formula  case  theory  avg. Bader charge (bonded Cl neighbors, pre-kick) [e]  avg. Bader charge (bonded Hf neighbors, pre-kick) [e]  avg. Bader charge (bonded O neighbors, pre-kick) [e]
initially bare monoclinic HfO2(-111), then modified (O replaced by 2 Cl: 1.5 per nm²)  recoil ejection of HfCl from the surface, kick along the outward normal to the group HfCl as a whole with ligands that it shared with its neighbours, which has 6 Hf-O, 1 Hf-Cl and 1 Cl-Hf bonds to the surface and whose Hf lies 2.49 Å below the highest atom, 1.31 nm² cell at 0 K  r2SCAN meta-GGA  -0.69  2.61  -1.31